Computed values

Within GGA-PBEsol, the (100) surface of MoRh2Co (space group I4/mmm) (5.6 Å thin film) is found to have an electronic DOS in a window of about ±0.2 eV centered on the Fermi energy of 1.688 states/eV per atom, a spin polarisation near the Fermi level of -21.58 % and a maximum site-projected spin moment of 1.504 Bohr magnetons.

The (110) surface of Ti3GaO (space group Cmcm) (8.9 Å thin film) was studied in DFT-LDA, where its electronic DOS in a window of about ±0.2 eV centered on the Fermi energy equals 1.035 states/eV per atom.

YHf2N3 (space group P-3m1) was studied in PET-OMAD-S (machine-learned potential), where its lowest zone-center optical phonon frequency (negative if imaginary) equals 108.3 cm⁻¹.

The neutral platinum vacancy (V(Pt)) (site 3 of 5) in MoCrPt14 (space group P4/mmm) (supercell of 32 atoms) was studied in r2SCAN meta-GGA, where its average outward displacement of the defect's nearest neighbors equals -0.043 Å and its maximum host-atom displacement equals 0.090 Å.